Calculated properties

| crystal | space group | case | method | surface energy σ [J/m2] |
|---|---|---|---|---|
| (201)-oriented Sr$_4$Pd$_5$Zn$_3$ surface | Pm | - | r2SCAN | 0.77 |
| LiAu3 | Pm-3m | (221) surface | r2SCAN | 0.98 |